First-principles data

SiO2 in P6422, +4.5% biaxial strain in the (0001) plane / PBEsol / electron effective mass: 0.52 electron masses; vs experiment: SiO2 (amorphous): electron mass = 0.5 m_e (film, tunnelling effective mass, thermally grown thin oxide, Fowler-Nordheim tunnelling)
Sn4As in I4/mmm / PBE / volume: 26 Å³ per atom
rock-salt ZrN in Fm-3m / PBE (remark: without LO-TO splitting) / highest zone-center phonon: 477 cm⁻¹
HfZr2MoN4 in C2/m / LDA (remark: doubtful: it includes the strain energy of another functional's geometry) / formation energy: -1.8 eV per atom
rock-salt ZnO, -1% biaxial strain parallel to (111) / TPSS / calculated band gap: 0.9 eV; vs experiment: unstrained ZnO (P63mc): band gap = 3.4 eV (0 K)
Al3PAs2 in Imm2 / PET-OMat-S (machine-learned potential) / shear modulus (Hill average): 41.32 GPa / Young's modulus (Hill average): 104.0 GPa / Poisson's ratio (Hill average): 0.258 / Vickers hardness (empirical estimate): 6.239 GPa / longitudinal speed of sound in a polycrystal: 6.290 km/s / transverse speed of sound in a polycrystal: 3.590 km/s
ZrNi in P-6m2, at 7.5 GPa / PBEsol / density of states within about 0.2 eV of the Fermi level: 0.586 states/eV per atom / enthalpy relative to the P4/nmm structure: 203.3 meV/atom
ScHS2 in Cmc21 / PBE+D3(BJ) / calculated smallest direct gap: 1.643 eV
TiNb3Li4 in Im-3m, -1% biaxial strain in the (111) plane / PBEsol / lowest optical phonon at the zone centre (negative if imaginary): 57.16 cm⁻¹
ScLuS3 in R-3c / PBE / hole mass (harmonic mean over directions): 0.388 m_e
Sn6SSe3Te2 in P3m1 / PBEsol / bulk modulus: 53 GPa
BiSbTe3, free-standing 2D crystal / PBE+D3 / calculated smallest direct gap: 1.059 eV